Computed values

rhombohedral Sr2Be2SnO6 [No. 166] by r²SCAN => enthalpy of formation -2.70 eV/atom
cubic La5Ir3Ga2 [No. 199] by r²SCAN => enthalpy of formation -0.80 eV/atom
monoclinic Na2Ba3PaS6 [No. 12] by r2SCAN+rVV10 => enthalpy of formation -2.04 eV/atom
cubic NiPtZn2 [No. 225] by r²SCAN => enthalpy of formation -0.42 eV/atom
monoclinic FrCuH4 [No. 12] by r²SCAN => enthalpy of formation -0.06 eV/atom
monoclinic Zr2PdSb [No. 11] by r²SCAN => enthalpy of formation -0.73 eV/atom
orthorhombic YCoZn [No. 38] by r²SCAN => enthalpy of formation -0.15 eV/atom
rhombohedral Pd2PtAu [No. 160] by r²SCAN => enthalpy of formation -0.02 eV/atom
tetragonal La2MgCSb [No. 123] by r²SCAN => enthalpy of formation -0.65 eV/atom
monoclinic Ca9Fe2N8 [No. 12] by r²SCAN => enthalpy of formation -0.88 eV/atom
monoclinic Sr2Zn [No. 12] by r²SCAN => enthalpy of formation -0.11 eV/atom
orthorhombic LiAc4RhO8 [No. 65] by r²SCAN => enthalpy of formation -2.97 eV/atom
CmSbBr6 [C2] by r2SCAN+rVV10 => enthalpy of formation -1.32 eV/atom
tetragonal LaCuOTe [No. 129] by r²SCAN => enthalpy of formation -2.08 eV/atom
cubic Mg3Zn2Al [No. 227] by r²SCAN => enthalpy of formation -0.09 eV/atom
orthorhombic BH3Se [No. 26] by r2SCAN+rVV10 => enthalpy of formation -0.10 eV/atom
rhombohedral PaHICl [No. 160] by r2SCAN+rVV10 => enthalpy of formation -1.27 eV/atom
orthorhombic La7Pt2Ge2 [No. 44] by r²SCAN => enthalpy of formation -0.85 eV/atom
rock-salt RbCl by r2SCAN+rVV10 => enthalpy of formation -2.28 eV/atom [lab value: formation enthalpy = -435.4 kJ/mol (B1, 298.15 K)]
monoclinic CsScGeS3 [No. 11] by r2SCAN+rVV10 => enthalpy of formation -1.49 eV/atom
Nb2Co3Ir3 [Pmmm] by r²SCAN => enthalpy of formation -0.35 eV/atom
trigonal FrAgGeF6 [No. 149] by r²SCAN => enthalpy of formation -2.49 eV/atom
tetragonal SrRhZn2Ga [No. 123] by r²SCAN => enthalpy of formation -0.43 eV/atom
trigonal BaCaCdCl6 [No. 163] by r2SCAN+rVV10 => enthalpy of formation -2.37 eV/atom
hexagonal Sc3Pd3Ge2Si [No. 189] by r²SCAN => enthalpy of formation -1.00 eV/atom
C12H5N5O2S6 [P-1] by r2SCAN+rVV10 => enthalpy of formation 0.16 eV/atom
Ti2TaIn [P4/mmm] by r²SCAN => enthalpy of formation -0.18 eV/atom
monoclinic Zr2Cr3Si4 [No. 14] by r²SCAN => enthalpy of formation -0.56 eV/atom
Ce5NdN6 [C2/m] by r²SCAN => enthalpy of formation -1.69 eV/atom
Cs2VO4H [Cmc21] by r²SCAN => enthalpy of formation -2.14 eV/atom
NdRhSi2 [Cmcm] by r²SCAN => enthalpy of formation -0.99 eV/atom
tetragonal Ba2Ca2Bi2Se [No. 139] by r2SCAN+rVV10 => enthalpy of formation -1.46 eV/atom